First-principles data

Pm-3m NbIr3(100) on F-43m CuI(100) by r2SCAN+rVV10 (remark: this method failed a lab check: work of separation) -> separation work 1.99 J m⁻²
Ba4PdN2Br in R-3m by r2SCAN+rVV10 -> volume 27.1 Å3/atom
β-In0.5Ga1.5O3/β-Al0.75In0.25GaO3 heterojunction, strained to β-In0.25Ga1.75O3 (001) by a dielectric-dependent hybrid with spin–orbit coupling -> ΔEc (β-Al0.75In0.25GaO3 relative to β-In0.5Ga1.5O3) 0.653 eV, computed bandgap of β-In0.5Ga1.5O3 4.56 eV, computed bandgap of β-Al0.75In0.25GaO3 5.30 eV
SrO (100) (Fm-3m)/AlInN2 (010) (Pmc21) [wurtzite (10-10)] junction by r2SCAN+rVV10 with HSE06 band edges -> ΔEv (SrO relative to AlInN2) -1.11 eV, ΔEc (SrO relative to AlInN2) 1.15 eV
Lu2Hf4Ga3N3 in Cmcm by r2SCAN -> volume 16.1 Å3/atom
MoTeS/HfS2 van der Waals heterostructure by r2SCAN+rVV10 -> E_bind 15.6 meV/Å^2, vdW gap width 3.33 angstrom, interfacial dipole 0.00631 eV
Fm-3m Ni(100) on R-3c InF3(10-14), fit 2 by r2SCAN+rVV10 -> minimum interfacial distance 1.97 angstrom, interfacial dipole -2.57 eV
Zn2InSbO6 in R3 by r2SCAN -> computed bandgap 1.94 eV
CaTe (100) (Fm-3m) deposited on KInTe2 (211) (I4/mcm) by r2SCAN+rVV10 -> separation work 0.343 J m⁻², minimum interfacial distance 2.97 angstrom, interfacial dipole -0.0833 eV
MgHf3N in Pm-3m by r2SCAN -> modulus of rigidity 67 GPa, Young modulus 174 GPa
K2SO4 (100) (Pnma)/Ba5Nb4O15 (0001) (P-3m1) junction by r2SCAN+rVV10 with HSE06 band edges -> ΔEv (K2SO4 relative to Ba5Nb4O15) -0.669 eV, ΔEc (K2SO4 relative to Ba5Nb4O15) 2.81 eV
P63/mmc Pt2B(10-10) on F-43m BeS(110) by r2SCAN+rVV10 with HSE06 band edges (remark: this method failed a lab check: a barrier's change between two metals on one substrate) -> electron injection barrier 1.61 eV, hole injection barrier 2.47 eV
KNbO3/KTaO3 heterojunction, strained to SrTiO3 (001) by a dielectric-dependent hybrid with spin–orbit coupling (remark: this method failed a lab check: barrier for electrons) -> ΔEc (KTaO3 relative to KNbO3) 0.672 eV
ZnO (11-20) (P63mc) deposited on CsS (011) (Immm) by r2SCAN+rVV10 -> separation work 0.666 J m⁻², minimum interfacial distance 2.41 angstrom, interfacial dipole 2.28 eV
Fm-3m CaF2(110) on R-3c LaAlO3(10-14) by r2SCAN+rVV10 with HSE06 band edges -> ΔEv (CaF2 relative to LaAlO3) -2.84 eV, ΔEc (CaF2 relative to LaAlO3) 1.40 eV
Mn7C3 in Pnma by r2SCAN -> computed bandgap 0.00 eV
CaF2 (110) (Fm-3m) deposited on SiGe (110) (F-43m) by r2SCAN+rVV10 -> separation work 0.887 J m⁻², minimum interfacial distance 1.78 angstrom, interfacial dipole -3.21 eV
Fm-3m CdO(100) on P3221 SiO2(10-11), fit 2 by r2SCAN+rVV10 -> separation work 1.59 J m⁻², minimum interfacial distance 1.64 angstrom, interfacial dipole -2.29 eV
SrHfO3 (001) (Pnma) deposited on ZnAl2O4 (110) (Fd-3m) by r2SCAN+rVV10 -> separation work 3.02 J m⁻², minimum interfacial distance 1.81 angstrom, interfacial dipole -1.21 eV
MoO3/Cu2WS4 van der Waals heterostructure by r2SCAN+rVV10 with HSE06 band edges (remark: unreliable, as it has next to no gap) -> ΔEc (MoO3 relative to Cu2WS4) -1.42 eV
HfO2 (110) (Pca21)/CdS (110) (F-43m) junction by r2SCAN+rVV10 with HSE06 band edges -> ΔEv (HfO2 relative to CdS) -1.39 eV, ΔEc (HfO2 relative to CdS) 2.54 eV
MgBe2N2(10-11) surface in P-3m1 by RPBE -> ΔE_H (RPBE) 1.77 eV
Fm-3m CaF2(110) on Pnma YFeO3(100) by r2SCAN+rVV10 with HSE06 band edges -> ΔEv (CaF2 relative to YFeO3) -2.65 eV, ΔEc (CaF2 relative to YFeO3) 3.21 eV
Re (0001)/ζ-Fe2N-type W2C (101) by r2SCAN+rVV10 -> ideal work of separation (W_sep) 4.66 J m⁻², work of adhesion (lesser of the work of separation and twice the metal surface energy) 4.66 J m⁻², Young contact angle θY 63.1 °, interfacial spacing d 1.67 angstrom